Computed values

Formula & Case & Functional & Remark & Result \\
\hline
CH$_3$NHC/Ir(111) adsorption system & - & rev-vdW-DF2 & - & total net Bader charge summed over the adsorbate atoms -0.08 e; Δφ on adsorption at 1.03 nm² per adsorbate -1.04 eV; largest harmonic frequency of the adsorbed species 3455 cm⁻¹ \\
MoOCp adsorbed on Mo(110) & - & rev-vdW-DF2 & - & total net Bader charge summed over the adsorbate atoms -1.49 e; Δφ on adsorption at 1.12 nm² per adsorbate -0.88 eV; largest harmonic frequency of the adsorbed species 3112 cm⁻¹ \\
CH$_2$CC* on Al-terminated θ-CuAl$_2$(001) & - & rev-vdW-DF2 & the surface itself rearranges & total net Bader charge summed over the adsorbate atoms -2.56 e; Δφ on adsorption at 1.46 nm² per adsorbate 0.14 eV; largest harmonic frequency of the adsorbed species 2999 cm⁻¹ \\
CHCHCHCHCHO/Cu(111) adsorption system & - & rev-vdW-DF2 & - & total net Bader charge summed over the adsorbate atoms -0.90 e; Δφ on adsorption at 0.9 nm² per adsorbate -0.55 eV; largest harmonic frequency of the adsorbed species 3059 cm⁻¹ \\
CF2 adsorbed on bare α-Al2O3(0001) & coverage 0.73 per nm², intact & r2SCAN+rVV10 & at best metastable, as a reacted form is lower in r2SCAN+rVV10 & q$_{ads}$ (Bader, net) -0.19 e; shift in the local vacuum level above the surface upon adsorption -0.10 eV \\
CH$_3$CC/Ru(10$\bar{1}$5) adsorption system & - & rev-vdW-DF2 & - & total net Bader charge summed over the adsorbate atoms -0.70 e; Δφ on adsorption at 1.35 nm² per adsorbate -0.19 eV; largest harmonic frequency of the adsorbed species 3012 cm⁻¹ \\
AlHBr adsorbed on Al-terminated Al3Ta(110) & - & rev-vdW-DF2 & - & total net Bader charge summed over the adsorbate atoms -0.44 e; Δφ on adsorption at 1.4 nm² per adsorbate 0.34 eV; largest harmonic frequency of the adsorbed species 1267 cm⁻¹ \\
TiCp adsorbed on N/Ti-terminated TiN(100) & - & rev-vdW-DF2 & - & total net Bader charge summed over the adsorbate atoms 0.44 e; Δφ on adsorption at 1.07 nm² per adsorbate 0.37 eV; largest harmonic frequency of the adsorbed species 3149 cm⁻¹ \\
acetone adsorbed on bare RuAl(110) & coverage 1.00 per nm², intact & r2SCAN+rVV10 & - & q$_{ads}$ (Bader, net) -0.87 e; change in work function on adsorption (ΔΦ) -0.68 eV \\
SiCl$_4$ adsorbed on the clean C54 TiSi$_2$(001) surface & not dissociated, surface concentration 0.64E14 cm-2 & r2SCAN+rVV10 & the thin slab distorts; the surface is metastable, as it has a lower form; at best metastable, as a reacted form is lower in r2SCAN+rVV10 & q$_{ads}$ (Bader, net) -0.10 e; change in work function on adsorption (ΔΦ) -0.37 eV \\
NH$_3$ adsorbed on hydroxylated α-cristobalite SiO$_2$(101) with 4.9 single Si–OH groups per nm² & not dissociated, surface concentration 0.61E14 cm-2 & r2SCAN+rVV10 & - & q$_{ads}$ (Bader, net) 0.09 e; shift in the local vacuum level above the surface upon adsorption -0.35 eV \\
SiH2Cl adsorbed on Ni/Si-terminated NiSi(111) & - & rev-vdW-DF2 & - & total net Bader charge summed over the adsorbate atoms -0.06 e; Δφ on adsorption at 1.16 nm² per adsorbate 0.08 eV; largest harmonic frequency of the adsorbed species 2158 cm⁻¹ \\
adsorbed CH$_2$NH$_2$ on Co/Si-terminated CoSi(100) & - & rev-vdW-DF2 & - & total net Bader charge summed over the adsorbate atoms -0.49 e; Δφ on adsorption at 1.17 nm² per adsorbate -0.73 eV; largest harmonic frequency of the adsorbed species 3411 cm⁻¹ \\
SiH$_2$N(CH$_3$)$_2$/MoSi$_2$(10$\bar{1}$1) (hexagonal phase, Si termination) & - & rev-vdW-DF2 & the surface itself rearranges; some starts fell apart, so it may be short-lived & total net Bader charge summed over the adsorbate atoms -0.48 e; Δφ on adsorption at 1.07 nm² per adsorbate -1.11 eV; largest harmonic frequency of the adsorbed species 3039 cm⁻¹ \\
Ni(CH$_3$N(CH$_2$)CH$_2$CH$_2$N(CH$_3$)CH$_3$)(ads) on NiAl(110) (Al/Ni-terminated) & - & rev-vdW-DF2 & - & total net Bader charge summed over the adsorbate atoms -0.70 e; Δφ on adsorption at 0.94 nm² per adsorbate -1.77 eV; largest harmonic frequency of the adsorbed species 3031 cm⁻¹ \\
O$_3$ on fluorinated rutile SnO$_2$(110) (4.7 terminal F and 4.7 bridging F per nm²) & not dissociated, surface concentration 0.78E14 cm-2 & r2SCAN+rVV10 & - & q$_{ads}$ (Bader, net) 0.03 e; shift in the local vacuum level above the surface upon adsorption -0.34 eV \\
ring fragment cyclo[C(CH$_2$CH$_3$)(SiI)CHCHCHCH] adsorbed on the Si-terminated CoSi$_2$(111) facet & - & rev-vdW-DF2 & - & total net Bader charge summed over the adsorbate atoms -0.95 e; Δφ on adsorption at 1.12 nm² per adsorbate -0.54 eV; largest harmonic frequency of the adsorbed species 3097 cm⁻¹ \\
trimethyl(pyrrolidino)silane adsorbed on bare α-MoO3(010) & not dissociated, surface concentration 0.77E14 cm-2 & r2SCAN+rVV10 & the gap nearly closes, so it's sensitive to the cell and method; at best metastable, as a reacted form is lower in r2SCAN+rVV10 & q$_{ads}$ (Bader, net) 0.58 e; shift in the local vacuum level above the surface upon adsorption -1.71 eV; absolute Hirshfeld spin moment of the adsorbate 0.56 μ_B \\
Zn(dmap) adsorbed on Ni(111) & dmap: 1-dimethylamino-2-propoxide & rev-vdW-DF2 & - & total net Bader charge summed over the adsorbate atoms -0.04 e; Δφ on adsorption at 0.85 nm² per adsorbate -2.46 eV; largest harmonic frequency of the adsorbed species 3040 cm⁻¹ \\
MeCHO adsorbed on bare Co(0001) & not dissociated, surface concentration 1.19E14 cm-2 & r2SCAN+rVV10 & - & q$_{ads}$ (Bader, net) -0.57 e; change in work function on adsorption (ΔΦ) -0.76 eV; absolute Hirshfeld spin moment of the adsorbate 0.07 μ_B \\
Ti(CH3NCH2)(N(CH3)2) adsorbed on Si-terminated TiSi(210) (axes b < c < a) & - & rev-vdW-DF2 & - & total net Bader charge summed over the adsorbate atoms -0.06 e; Δφ on adsorption at 0.97 nm² per adsorbate -1.09 eV; largest harmonic frequency of the adsorbed species 2999 cm⁻¹ \\
atomic F on the Cl-terminated Si(111) surface, with every outermost Si atom capped by one Cl & surface coverage 0.87 /nm² & r2SCAN+rVV10 & a bond of the surface opens & q$_{ads}$ (Bader, net) -0.89 e; shift in the local vacuum level above the surface upon adsorption 0.03 eV; absolute Hirshfeld spin moment of the adsorbate 0.01 μ_B \\
Mo(NH)F* on the Mo/N-terminated β-Mo$_2$N(001) surface & - & rev-vdW-DF2 & - & total net Bader charge summed over the adsorbate atoms -0.69 e; Δφ on adsorption at 1.08 nm² per adsorbate -0.22 eV; largest harmonic frequency of the adsorbed species 3430 cm⁻¹ \\
atomically adsorbed oxygen on bare β-Si$_3$N$_4$(0001) & surface coverage 0.67 /nm² & r2SCAN+rVV10 & the surface is metastable, as it has a lower form; a bond of the surface opens & q$_{ads}$ (Bader, net) -1.67 e; shift in the local vacuum level above the surface upon adsorption -0.06 eV; absolute Hirshfeld spin moment of the adsorbate 0.00 μ_B \\